DFT results

With GGA-PBE, we obtain for YAlN₂ (space group R3̄m) a mean electron effective mass of 0.32 electron masses.

With PET-MAD-S 1.6 (machine-learned potential), we obtain for MgPb₂S₂Se (space group Immm) (-1.2% biaxial strain in the (001) plane) a volume of 24.2 Å³ per atom.

Calculations on TiTa₃NbC₅ (space group Imm2) (+0.75% uniaxial strain along [001]) with WC yield a density of states within about 0.2 eV of the Fermi level of 0.313 states/eV per atom.

With GGA-PBE, we obtain for SnSi7C8 (space group P3m1) (-1.5% uniaxial strain along [11-20]) a calculated band gap of 0.40 eV.

With SevenNet-0 (machine-learned potential), we obtain for HfZrN2 (space group P-6m2) a formation energy of -1.72 eV per atom.

Calculations on CoNi₂Si₆ (space group P3̄m1) (+4.5% shear strain between [1-100] and [0001]) with GFN1-xTB (tight binding) yield an energy relative to the unstrained cell of 1.330 meV/atom and a shear stress of 0.678 GPa.

With DFT-LDA, we obtain for IrCoSi₂ (space group Pmn2₁) a density of states within about 0.2 eV of the Fermi level of 0.417 states/eV per atom.

With DFT-LDA, we obtain for a sheet of HfBr2 a hole mass (harmonic mean over directions) of 0.827 m_e.

Calculations on Sr₂FeVO₆ (space group P4/mmm) with GGA-PBE yield a density of states within about 0.2 eV of the Fermi level of 0.271 states/eV per atom, a spin polarisation near the Fermi level of -33.17 % and a largest spin moment on one atom of 2.632 μB.

With GGA-PBEsol, we obtain for ordered Ta₁.₅Nb₀.₅O₅ (space group Amm2) (+1.6% biaxial strain in the (001) plane, other dimensions held) a calculated smallest direct gap of 2.467 eV.

With GGA-PBE, we obtain for LiZnB₂ (space group P6̄m2) (at 6 GPa) a lattice constant a of 3.788 Å, a lattice constant c of 3.180 Å, a density of 3.948 g/cm³, a mean distance to the nearest neighbour of 1.888 Å, a shortest distance from Zn to its first shell of neighbours of 2.187 Å and a longest distance from Zn to its first shell of neighbours of 2.187 Å.

Calculations on MgSi₂ (space group P3̄m1) with MACE-MPA-0 (machine-learned potential) yield a lowest optical phonon at the zone centre (negative if imaginary) of 127.2 cm⁻¹.

Calculations on BaMg₂Bi₂ (space group P3̄m1) (+1.5% biaxial strain in the (0001) plane) with PBE0 yield a calculated smallest direct gap of 1.525 eV.

With WC, we obtain for CsCu₃S₂ (space group P3̄m1) a mean electron effective mass of 0.45 electron masses.

With GGA-PBEsol, we obtain for orthorhombic V₂O₅ (space group Pmmn) a mean electron effective mass of 2.53 electron masses.

Calculations on ordered Ta₀.₂₅Nb₀.₇₅N (space group C2) with GW (G₀W₀@PBE) yield a calculated band gap of 0.68 eV.

Calculations on Ca₂OF₂ (space group Cmmm) (at 4.5 GPa) with HSEsol yield a calculated smallest direct gap of 4.975 eV.

Calculations on CsGeI₃ (space group P4/mbm) with r2SCAN meta-GGA yield a formation energy of -1.05 eV per atom.

Calculations on CaCoF₅ (space group C2/c) with r2SCAN meta-GGA yield a net magnetic moment of 0.00 μB per atom.

With GGA-PBE, we obtain for Hf₃SnO₈ (space group Pmm2) (-2% uniaxial strain along [100]) a calculated band gap of 2.63 eV.

Calculations on ordered ZnS₀.₅Se₀.₅ (space group P4̄m2) with GW (G₀W₀@PBE) yield a calculated band gap of 2.53 eV.

With GGA-PBE, we obtain for ordered Sc₀.₅Ga₀.₅N (space group P4/mmm) (on the lattice of ScInN2) a bulk modulus of 101 GPa.

Calculations on GeTi₃O₈ (space group P312) (-1.5% uniaxial strain along [0001]) with GGA-PBEsol (remark: without LO-TO splitting) yield a highest zone-center phonon frequency of 1024 cm⁻¹.

Calculations on LuYO₃ (space group P3m1) with WC yield a mean electron effective mass of 0.80 electron masses.

Calculations on BaSrCuO₃ (space group Imm2) (+2% biaxial strain in the (001) plane, other dimensions held) with SevenNet-0+D3(BJ) (machine-learned potential) yield an energy relative to the unstrained cell of 7.577 meV/atom and a mean in-plane stress, positive in tension of 3.616 GPa.

With GGA-PBE, we obtain for 14H-SiC (space group P3m1) (+1.5% biaxial strain in the (10-10) plane) a mean electron effective mass of 0.46 electron masses. As measured, unstrained SiC (phase not stated) has an electron mass of 0.6 m_e (mean value).

With SevenNet-l3i5 (machine-learned potential), we obtain for HfMo₃N₄ (space group P4/mmm) a volume of 10.6 Å³ per atom.

With PET-OMat-S (machine-learned potential), we obtain for Ti₇Nb₂ (space group P6̄m2) (-0.8% uniaxial strain along [0001]) a volume of 17.4 Å³ per atom.

Calculations on ordered Hf₀.₇₅Zr₀.₂₅S₁.₂₅Se₀.₇₅ (space group Cm) (+1% biaxial strain in the (100) plane) with r2SCAN+D3(BJ) yield a longest distance from Zr to its first shell of neighbours of 2.693 Å and a strain normal to the (100) plane of -0.426 %.

With r2SCAN meta-GGA, we obtain for a sheet of GeYSbTe4 (remark: doubtful) an electron affinity of 3.56 eV.

Calculations on PbZrO₃ (space group Amm2) (at 6 GPa) with GGA-PBEsol (remark: without LO-TO splitting) yield a highest zone-center phonon frequency of 601 cm⁻¹.

With EAM (force field), we obtain for Ta₂W₃ (space group C2/m) a lowest optical phonon at the zone centre (negative if imaginary) of 91.72 cm⁻¹.